- P63/mmc TlInS2(0001) on P63/mmc MoS2(0001): r2SCAN+rVV10 work of separation 0.22 J/m², shortest distance across 3.44 Å, interface dipole -0.23 eV
- amorphous SiO2/largely crystalline HfO2 with an oxide layer of 75% Ga and 25% Sc: r2SCAN with HSE06's opening (remark: a learned potential made the glass) calculated slab gap 4.977 eV
- InP(110) on a CuAlTe2(110) substrate: r2SCAN+rVV10 with HSE06 band edges valence offset (film less substrate) -0.41 eV, conduction offset (film less substrate) -1.14 eV
- Ca2PI(10-14) contacted by HoHg(110): r2SCAN+rVV10 with HSE06 band edges (remark: this method failed a lab check: a barrier's change between two metals on one substrate; 4f levels left out) electron barrier 0.46 eV, hole barrier 1.86 eV
- Pt3Sn(111)/AlN(10−10) (wurtzite type) interface: r2SCAN+rVV10 spacing 2.20 Å
- TeO2(101) grown on SiC(110) (F-43m): r2SCAN+rVV10 work of separation 2.15 J/m², shortest distance across 1.65 Å, interface dipole -0.91 eV
- R-3m KPrO2(0001) on P6322 SrTa4O11(11-20): r2SCAN+rVV10 with HSE06 band edges (remark: 4f levels left out) valence offset (film less substrate) 1.85 eV, conduction offset (film less substrate) 1.97 eV
- Si3Ge(110) [diamond structure (100)] grown on ThOS(001): r2SCAN+rVV10 work of separation 1.23 J/m², shortest distance across 2.33 Å, interface dipole 0.01 eV
- P6/mmm TaB2(10-12) on Fm-3m BaTe(100): r2SCAN+rVV10 with HSE06 band edges (remark: this method failed a lab check: a barrier's change between two metals on one substrate) electron barrier 0.26 eV, hole barrier 1.78 eV
- SrSi/Si(110) interface: r²SCAN interface energy 0.69 J/m²
- MnSe(100) on an InGaP2(001) [zincblende (100)] substrate: r2SCAN+rVV10 with HSE06 band edges valence offset (film less substrate) -0.06 eV, conduction offset (film less substrate) 0.35 eV
- PtGa2/GaP(110) interface: r²SCAN interface energy 1.00 J/m²
- NiAl(110) on Zr-ended SrZrO3(101) (orthorhombic perovskite structure): r2SCAN+rVV10 (remark: this method failed a lab check: a work of adhesion's change between two substrates) work of separation 1.47 J/m², work of adhesion (at most twice the metal's surface energy) 1.47 J/m², contact angle 105 degrees
- crystalline MoZn on amorphous HfO2 with 4.5 O/nm² between them: r²SCAN (remark: a learned potential made the glass) work function of the parted electrode 5.291 eV, unrelaxed work of separation 2.673 J/m²
- R-3m YOF(0001) on I-42d CuAlSe2(101): r2SCAN+rVV10 work of separation 0.64 J/m², shortest distance across 1.71 Å, interface dipole -1.45 eV
- MgAs4(103) on a ZnGeAs2(100) substrate: r2SCAN+rVV10 with HSE06 band edges valence offset (film less substrate) -0.41 eV, conduction offset (film less substrate) -0.03 eV
- In0.0625Ga0.9375As/In0.375Al0.625As on GaAs(001): HSE06 + spin-orbit coupling electron barrier from the first layer into the second 0.288 eV, hole barrier from the first layer into the second 0.235 eV, calculated first layer's gap 1.191 eV, calculated second layer's gap 1.715 eV
- In segregated at the SiO2/Si(111) interface on the Si site, graded interface model, 2D concentration of 1.95×10¹⁴ atoms per cm²: r²SCAN (remark: an idealized interface; this method failed its lab check) segregation energy (from the interior of Si) -0.09 eV, potential step from the dopant (rise of SiO2's bands against Si's) -0.05 eV
- KAgO(110) on a Ge2As2Te5(0001) substrate: r2SCAN+rVV10 with HSE06 band edges valence offset (film less substrate) -0.39 eV, conduction offset (film less substrate) 2.11 eV
- β-Al1.25In0.25Ga0.5O3/β-AlGaO3 interface on a (001) β-Al1.25In0.25Ga0.5O3 substrate: a dielectric-dependent hybrid + spin-orbit coupling (remark: this method failed a lab check: barrier for holes) hole barrier from the first layer into the second -0.077 eV
- largely disordered Zn electrode on ZrO2, interfacial oxygen 7 nm⁻²: r²SCAN (remark: a learned potential made the glass) work function of the parted electrode 4.796 eV
- I-42d AgGaS2(101) on I-42d ZnSiAs2(101): r2SCAN+rVV10 (remark: this method missed its lab check) valence offset (film less substrate) -1.22 eV, conduction offset (film less substrate) -0.97 eV
- In0.3125Al0.5Ga0.1875N/Al0.4375Ga0.5625N on GaN(10−10): HSE06 + spin-orbit coupling electron barrier from the first layer into the second 0.721 eV, calculated first layer's gap 2.783 eV, calculated second layer's gap 3.911 eV
- SiGe(110) on a Sr3SiO(001) substrate: r2SCAN+rVV10 with HSE06 band edges valence offset (film less substrate) -0.52 eV, conduction offset (film less substrate) -0.19 eV